[r2SCAN] substitutional Ni on the Ti site at the coherent C54 TiSi2(001)/O-terminated α-quartz SiO2(0001) interface, most stable site, one solute atom per 0.59 nm², matched at 1:1 surface cells, rotated by 0.1°, SiO2 strained by -2.9% and -3.4%, with a the shortest axis and c the longest (remark: an idealized interface, with no sites tried inside the SiO2): distance between the nickel solute and its closest silicon neighbor = 2.24 Å, distance between the nickel solute and its closest titanium neighbor = 2.88 Å, distance between the nickel solute and its closest oxygen neighbor = 2.88 Å, q_Bader of the Ni solute = -0.45 e, Voronoi volume of the Ni solute = 13.5 Å3